Compound, Space group, Method, Result
ordered AuSb₀.₅As₀.₅, "R-3m, rhombohedral", HSE06, calculated band gap including spin-orbit coupling 0.00 eV
C10H24Cl3CuN, P-1, r²SCAN+rVV10, N 2p orbital occupancy per atom 3.3; centroid of the occupied N 2p PDOS (E_VBM = 0) -7.14 eV; H 1s orbital occupancy per atom 0.7; centroid of the occupied H 1s PDOS (E_VBM = 0) -4.75 eV; Cu 3d orbital occupancy per atom 9.4; centroid of the occupied Cu 3d PDOS (E_VBM = 0) -2.24 eV
Ba₃Sr₂Al₅Sn, "P-6m2, hexagonal", r2SCAN, Ba 5d partial density of states at the Fermi level per eV per Ba atom 0.20; Sr 4d partial density of states at the Fermi level per eV per Sr atom 0.36; Al 3p partial density of states at the Fermi level per eV per Al atom 0.31; Sn 5s partial density of states at the Fermi level per eV per Sn atom 0.004; Sn 5p partial density of states at the Fermi level per eV per Sn atom 0.27
TbGaTeO₆, "P312, trigonal", r2SCAN, first-neighbor distance r(Te–O) 1.93 Å; first-neighbor distance r(Ga–O) 1.98 Å; first-neighbor distance r(Tb–O) 2.31 Å
Ta₂SeS₂, "P2₁/m, monoclinic", r2SCAN, ρ × λ (worst axis) 177 ×10⁻¹⁶ Ω m²
Sn₃Sb, "P4/mmm, tetragonal", r²SCAN+rVV10, first-neighbor distance r(Sn–Sb) 3.04 Å; Sn–Sn nearest-neighbor distance 3.04 Å
ZnInMoF6, P312, r²SCAN+U, F-site Vzz -6.99 ×10²¹ V/m²; asymmetry parameter of the electric field gradient at F 0.73
Ag2MgHgCl6, R3, r2SCAN, electron effective mass in the ab plane 0.42 m_e; electron effective mass along [001] 0.45 m_e
Ba₅Bi₅Sb₂, "C2/m, monoclinic", r²SCAN+rVV10, calculated energy gap 0.00 eV
LaMgB₁₂, "P4/mmm, tetragonal", r2SCAN, formation energy -0.32 eV atom⁻¹
ScMn₂Pd₈, "C2/m, monoclinic", r2SCAN, DOS at EF 0.31 per eV per atom
Mg₁₄GaBi, "P-6m2, hexagonal", r2SCAN, "ε″ (interband, 3 eV) 4.9; ε″ (interband, 5 eV) 0.96"
Li₂Au₄AlSn, "R-3m, rhombohedral", r2SCAN, volume 16.7 Å³/atom
K₂Pu₃O₈(TeO₃)₂, "P-1, triclinic", r²SCAN+U, first-neighbor distance r(Pu–O) 1.77 Å; first-neighbor distance r(Te–O) 1.86 Å; first-neighbor distance r(K–O) 2.75 Å
SrGdFe₄C₄, "P4/mmm, tetragonal", r2SCAN, DOS at EF 0.44 per eV per atom
Ti₂RuCu, "P4/mmm, tetragonal", r2SCAN, mean imaginary part of the interband dielectric function from 800 to 2500 nm 28